DFT results

Q: What does r2SCAN+rVV10 give for the etch step HF(g) → F (on 1 Ti) + H (on 1 Si) (HF breaking its H-F bond) on bare C54-TiSi2(001) (1.57 nm² cell) (remark: the surface is metastable, as it has a lower form)?
A: The r(F-H) at the TS, bond broken is 1.12 Å and the lower bound on the imaginary frequency of the first-order saddle point is 718 cm⁻¹.

Task: estimate the r2SCAN + a Boltzmann size-effect model result for Ag in Fm-3m (averaged over orientations, single crystal with fully diffuse surfaces) (remark: not checked against measurements).
Answer: square-wire resistivity at 295 K and 5 nm linewidth 18.4 μΩ cm, square-wire resistivity at 295 K and 10 nm linewidth 10.1 μΩ cm, square-wire resistivity at 295 K and 20 nm linewidth 5.92 μΩ cm and square-wire resistivity at 295 K and 50 nm linewidth 3.36 μΩ cm

Task: estimate the r²SCAN result for interstitial N in 4H-SiC in P63mc (4H polytype, charge +1, C1 but nearly Cs symmetry, atom: the defect's N, with 1 C and 2 Si as neighbours).
Answer: highest single-atom vibrational wavenumber with all other atoms frozen 1055 cm⁻¹, Einstein wavenumber along the intermediate principal axis (all other atoms fixed) 767 cm⁻¹ and lowest principal Einstein frequency of the atom with the rest of the lattice held fixed 303 cm⁻¹

Task: estimate the HSE06 on r2SCAN geometries result for an O atom (neighbours Ga at 1.82 Å (which has 4 O), Ga at 1.87 Å (4 O), Zn at 2.01 Å (4 O); 2.41 Å from the defect) at interstitial H (charge -1; as H on metal; nearest metals Ga at 1.7 Å, Zn at 1.8 Å, Ga at 2.2 Å, Ga at 2.6 Å and In at 3.5 Å) in amorphous In-Ga-Zn oxide (In:Ga:Zn = 1:3:6) (remark: such values missed their lab check; a learned potential made the glass; usually not the lowest form at this charge).
Answer: C_Q(¹⁷O) 5.39 MHz and quadrupole asymmetry parameter η 0.18

Q: What does B2GP-PLYP-D3(BJ)//ωB97X-D3(BJ) give for the gas-phase bond fission of CoI(CO)3 yielding Co(CO)3 + I (remark: not checked against measurements; a ground state's spin is unsure; spin-contaminated)?
A: The bond dissociation energy D_0 is 2.69 eV.

Q: What does transition-state theory on rev-vdW-DF2//r2SCAN+rVV10 give for TiCl4 adsorbed on amorphous HfO2 with 6.7 OH per 100 Å² of surface (slab cell with a surface area of 1.19 nm²) (remark: not checked against measurements; includes a surface proton's move; one patch of a glass that a learned potential made; the adsorbed molecule has a nearly broken bond)?
A: The activation energy of non-dissociative desorption at 250 °C (Arrhenius) is 1.63 eV, the log10 of the molecular desorption rate constant in s⁻¹ at 150 °C is -1.1, the log10 of the molecular desorption rate constant in s⁻¹ at 250 °C is 2.6, the log10 of the molecular desorption rate constant in s⁻¹ at 350 °C is 5.1 and the log10 of the molecular desorption rate constant in s⁻¹ at 450 °C is 6.9.

Task: estimate the RPBE//rev-vdW-DF2 result for the reaction IrCp(CO)2* → Ir(CO)2* + (Cp)* on Al/Ir-terminated IrAl(110) (remark: DFT didn't follow the whole path).
Answer: forward activation barrier from the adsorbed reactant 0.89 eV and transition-state energy relative to the gas-phase reactant -0.34 eV

Task: estimate the PBE0-D3(BJ)/SMD//B3LYP-D4 with 12 explicit outer waters result for the aqueous equilibrium [Sc(HO2)2(H2O)4]⁺ + HO2⁻ ⇌ [Sc(HO2)3(H2O)3] + H2O (ligand, in any protonation state: peroxide) (remark: the same calculation in ωB97M-V/SMD missed its lab check; the method's mean absolute error on like measurements is 2.2 log units).
Answer: common logarithm of the equilibrium binding constant at 25 °C 2.9

Task: estimate the LAK on r2SCAN geometries result for an H atom (of a hydroxyl; nearest O at 0.967 and 2.42 Å; its O has Zn at 1.95 Å (which has 4 O), Zn at 2.24 Å (5 O), In at 2.25 Å (6 O)) at interstitial H (charge -1; as a hydroxyl; nearest metals Zn at 2.4 Å, Zn at 2.4 Å, In at 2.5 Å, Ga at 2.6 Å and In at 2.6 Å) in InGaZnO4 (amorphous, quench rate = 270 K/ps) (remark: such values missed their lab check, which had only other elements; a learned potential made the glass; metals trap two of the electrons, and in HSE06 such forms are almost never as stable as charge +1).
Answer: C_Q (e²qQ/h) of ²H 0.294 MHz and quadrupole asymmetry parameter η 0.02

Q: What does LAK on r2SCAN geometries give for crystalline SiGe (F-43m) containing 6.25 B_Si impurities per hundred Si sites (1.5×10²¹ cm⁻³) (chemically ordered alloy, periodic neutral impurities, r2SCAN lattice of the undoped host, spin-orbit coupling neglected) (remark: not checked against measurements)?
A: The calculated host E_g without dopants is 1.112 eV.

Q: What does PBE0-D3(BJ) on r2SCAN+rVV10 geometries give for the reaction Si-Si + H2O → Si-OH + H-Si of one molecule with one Si-Si bond in hydrogenated amorphous silicon carbide (SiC:H) with 42% H (modelled as Si40C44H60) (at one 2.4 Å bond picked for a low transition state, with the attacked Si bonded to 3 C and 1 Si, and the leaving Si to 3 C and 1 Si at angles of 96°, 101° and 118° to the bond) (remark: the same calculation in r2SCAN+rVV10 missed its lab check on reaction energies; the glass is a bond-switching model)?
A: The energy of the product minus that of the free molecule plus the empty glass is -0.39 eV.

Task: estimate the r2SCAN ΔSCF on r2SCAN+rVV10 geometries result for a surface Si atom (bonded to Cl and 2 Si, and to S of the adsorbate; 1.9 Å below the adsorbate-free surface's top heavy atom; one of 2 alike) beside adsorbed atomic S on Si(100)-(2×1), with one Cl on each dimer atom (coverage 0.85 per nm²) (remark: its lab check passed, but had no case like this; a bond of the surface opens).
Answer: Si 2p3/2 binding energy (referenced to the vacuum level of the adsorbate-free surface, calibrated to one measured line) 106.23 eV, Si 2p3/2 CLS relative to the substrate component 1.31 eV, initial-state Si 2p3/2 chemical shift referenced to the substrate signal 0.91 eV and relaxation contribution to the Si 2p3/2 chemical shift with respect to the substrate peak 0.40 eV

Task: estimate the transition-state theory on optB88-vdW//r2SCAN+rVV10 result for the reaction Cu(hfac)2 → Cu(hfac)* + hfac* (Cu(hfac)2 = bis(hexafluoroacetylacetonato)copper) on Cu (111), bare (surface cell area 1.48 nm², p = 10 Pa) (remark: r2SCAN+rVV10 missed its lab check on sticking probabilities; a lower, reacted state exists; the adsorbed molecule has a nearly broken bond).
Answer: Arrhenius E_a of the reaction from the adsorbed state at 250 °C 0.05 eV, log10[k(250 °C)/s⁻¹] for the adsorbed precursor state reacting 11.3 and log10 of forward reaction events per site per second at 250 °C, disregarding the reverse reaction 4.0

Q: What does rev-vdW-DF2 give for an ordered monolayer of the silanetriol C8H20O3Si (O-H* + R-Si(OH)3 → O-Si(OH)2R* + H2O, R = octyl) on low-cristobalite SiO2(101) with single (non-geminal) silanols at an areal density of 4.9 nm⁻² (grafting density 2.45 molecules/nm², 1 per simulation cell) (remark: this kind of calculation missed its lab check; such tilts were far too large; the silanes aren't cross-linked)?
A: The chain tilt with respect to the substrate normal is 63 °.

Q: What does rev-vdW-DF2 give for the reaction Ru(chd)(CO)3* → Ru(CO)3* + chd* on Ru(0001) precovered with 7.5 O per nm² (1.59 nm² cell, chd: 1,3-cyclohexadiene) (remark: this method missed its lab check on clean surfaces' barriers; only an estimate, as no saddle converged; the clean surface's value is doubtful)?
A: The transition-state energy relative to that on the clean surface, both referenced to the gas phase is 2.00 eV.

Task: estimate the CCSD(T)//ωB97X-D3(BJ) result for e + SiFClI2 → F + SiClI2+ + 2e (dissociative ionization, gas phase) (remark: not checked against measurements).
Answer: reaction threshold energy from thermochemistry at 0 K 13.70 eV

Q: What does HSE give for the N dopant at the O site of amorphous In-Zn-O with cation ratio In:Zn = 1:5 (mean across 3 sites, local environment of the replaced O: 1 × In + 3 × Zn) (remark: a learned potential made the glass; not checked against measurements, and a related check on crystals missed)?
A: The (+1/-1) thermodynamic transition level above the valence band edge is 1.27 eV.

Task: estimate the LAK + Boltzmann transport with a constant relaxation time result for SrIr2B2 in Fddd (r2SCAN-relaxed structure, a < b < c) (remark: the same calculation in r2SCAN missed its lab check on Hall coefficients for a constant mean free path; the mean Hall coefficient's sign depends on the scattering that is assumed; so anisotropic that a polycrystal's value can lie far from the mean).
Answer: ordinary R_H at 295 K (H ∥ a, low-field limit, negative if electron-like) 13.7 ×10⁻¹⁰ m³/C, ordinary R_H at 295 K (H ∥ b, low-field limit, negative if electron-like) -1.50 ×10⁻¹⁰ m³/C, ordinary Hall resistivity per unit field ρ_H/B at 295 K for weak B along c (negative for electron-like conduction) -16.5 ×10⁻¹⁰ m³/C and orientationally averaged weak-field ordinary Hall coefficient at 295 K -1.44 ×10⁻¹⁰ m³/C

Task: estimate the RPBE result for a single Ru adatom on θ-TaN(0001), with a full layer of NH in the places of the next N (non-reacted adsorption configuration) (remark: the same calculation in r2SCAN+rVV10 missed its lab check; an idealized termination).
Answer: E_b = E_slab + E_atom − E_slab+atom 1.81 eV

Task: estimate the TASK on r2SCAN geometries result for heavily bismuth-doped 3C-SiC (F-43m) with 1.56% carbon-site substitution (7.6×10²⁰ cm⁻³) (periodic charge-neutral doping, pristine r2SCAN lattice constants, SOC not included) (remark: not checked against measurements).
Answer: rms electron–impurity matrix element times supercell volume at momentum transfer 1.44 Å⁻¹, 0.00 eV from the band edge 220 eV Å³

Task: estimate the HSE result for interstitial H near the Si3N4/Al0.25Ga0.75N interfaces on both polar faces (Si3N4/Al0.25Ga0.75N(000-1) (N face) interface 2, 5.8 Å into the Al0.25Ga0.75N, 1 N bonded at q = +1, 3 Al bonded at q = -1) (remark: one site in one model).
Answer: net spin magnetic moment in charge state +1 0.00 Bohr magnetons, shortest bond distance from the H atom, to a neighbouring N, charge state +1 1.008 Å and intrinsic atomic orbital charge, H atom, q = +1 0.24 e

Q: What does transition-state theory with Eckart tunneling on PBE0-D3(BJ)//ωB97X-D3(BJ) give for the gas-phase protolysis Al(C2H5)3 + HCl → Al(C2H5)2Cl + C2H6 (remark: the same calculation in ωB97M-V missed its lab check on rates; overstated, as the saddle lies below the reactants)?
A: The log10 k at 100 °C (high-pressure limit, k in cm³ molecule⁻¹ s⁻¹) is -10.9, the log10 k at 200 °C (high-pressure limit, k in cm³ molecule⁻¹ s⁻¹) is -11.3, the log10 k at 300 °C (high-pressure limit, k in cm³ molecule⁻¹ s⁻¹) is -11.6 and the log10 k at 400 °C (high-pressure limit, k in cm³ molecule⁻¹ s⁻¹) is -11.8.

Task: estimate the HISS result for the Nb_{Si} defect in β-Si3N4 (overall spin moment 0 μB when the defect charge is -3, 1 μB when it is -4, metastable arrangement when it is -3) (remark: one charge is never the lowest (negative U); an unsure charge correction; such values missed their lab check).
Answer: vertical emission energy for radiative electron capture at charge state -3 0.39 eV, vertical electron photoionization energy of the defect in charge state -4 1.98 eV, E_em^vert (h⁺ capture, initial q = -4) 4.65 eV and E_opt (vertical), hole photoionization to the valence band from charge -3 6.23 eV

Task: estimate the harmonic transition-state theory on rev-vdW-DF2 result for surface decomposition of CHNH2* to CHNH* + H* on the Si termination of NiSi2(111) (remark: this method missed its lab check on barriers).
Answer: log10(k_f/s⁻¹) at 200 °C 6.7, log10(k_f/s⁻¹) at 300 °C 7.7, log10(k_f/s⁻¹) at 400 °C 8.5 and 300 °C reverse rate constant per site at unit coverages, log10(k/s⁻¹) 6.9

Task: estimate the harmonic transition-state theory on RPBE//rev-vdW-DF2 result for the surface reaction CH3CH2CHCH2* → CH3CH2CHCH* + H* on the Si-terminated PtSi(011) surface (axes b < a < c).
Answer: log10(k_f/s⁻¹) at 200 °C -3.9, log10(k_f/s⁻¹) at 300 °C -0.9, log10(k_f/s⁻¹) at 400 °C 1.2, 300 °C reverse rate constant per site at unit coverages, log10(k/s⁻¹) -2.7 and log10 of the reactive sticking coefficient at 300 °C -11.1

Q: What does HSE give for the Fe_{In} defect in cubic In2O3 (charge +2, spin 3/2, on the In site with 6 O at a mean 2.18 Å, about S6 symmetry, nucleus: In with 6 O at 2.11 to 2.25 Å, 3.84 Å from the atom with the most spin, mean of 6 alike) (remark: the isotropic part lacks core polarization)?
A: The ¹¹⁵In hyperfine A-tensor eigenvalue with the smallest absolute value is 17.0 MHz, the A(¹¹⁵In) principal value (second largest in magnitude) is 17.4 MHz and the largest-magnitude principal value of the ¹¹⁵In hyperfine tensor is 18.4 MHz.

Q: What does GGA-PBEsol give for rutile TiO2 with 2 Dy for Ti and 1 O vacancy in 8 formula units (lowest arrangement found, stress-free, space group Imm2, the ideal rutile cell's axes a ≤ b, single domain at 0 K and fixed strain) (remark: the same calculation in r2SCAN+rVV10 missed its lab check; undoped rutile TiO2 comes out much too soft)?
A: The c-axis relative permittivity between −1 and +1 MV/cm is 46.5, the induced polarization along c at 1 MV/cm is 4.03 μC/cm² and the stored energy density at 1 MV/cm along the c axis is 2.01 J/cm³.

Q: What does r2SCAN ΔSCF on r2SCAN+rVV10 geometries give for a surface Zn atom (bonded to 4 O; 1.2 Å below the adsorbate-free surface's top heavy atom; one of 4 alike) beside reacted SiMe3Cl (split into C3H9Si (on O) and Cl (on Zn)) on hydroxyl-terminated wurtzite ZnO(0001) with bridging OH at a surface density of 5.6 nm⁻² (at a coverage of 0.92/nm²) (remark: its lab check passed, but had no case like this; the slab has an unscreened polarization field; the slab's own field lowers the top's lines by roughly 0.2 eV against the substrate's; its calibration, in a metal, may not carry over; other products may be lower)?
A: The Zn 2p3/2 binding energy (referenced to the vacuum level of the adsorbate-free surface, calibrated to one measured line) is 1024.50 eV.

Q: What does RPBE//rev-vdW-DF2 give for HI* dissociation to H* and I* on the Al-terminated Al3Ta(110) surface (remark: not checked against measurements)?
A: The reaction energy for separately adsorbed reactants and products is -1.33 eV.

Q: What does PBEsol with a finer k-mesh on r2SCAN+rVV10 geometries give for a T-phase (P4mm) PbTiO3 (001) layer between two grounded Pt (001) contacts (17 cation-containing layers, TiO2 facing the electrodes, film at -2% equibiaxial strain, face-centred cubic Pt strained into registry with it, atomically abrupt, monodomain) (remark: the same calculation in r2SCAN+rVV10 missed its lab check; includes any change in the interface's bonding)?
A: The change in the interfacial barrier E_C − E_F on ferroelectric switching (P away from minus toward the electrode) is -0.19 eV.

Q: What does PBE0-D3(BJ) give for gaseous CoCp(CO)(py) (py: pyridine) (remark: a ground state's spin is unsure)?
A: The total dipole moment is 6.23 D, the energy of the highest occupied molecular orbital is -4.78 eV, the calculated E_gap (HOMO-LUMO) is 2.99 eV, the E_ZPE is 477.9 kJ mol⁻¹, the S° at T = 298 K is 499 J/(mol K) and the harmonic frequency of the mode with the highest IR intensity is 2067 cm⁻¹.

Q: What does r²SCAN give for Tl_i in a-SiCN:H ([H] = 39 at.%) (charge state q = +1, lowest-energy site per supercell, averaged over supercells) (remark: the glass is a bond-switching model)?
A: The net Bader charge of Tl is 0.71 e and the net spin magnetization is 0 Bohr magnetons.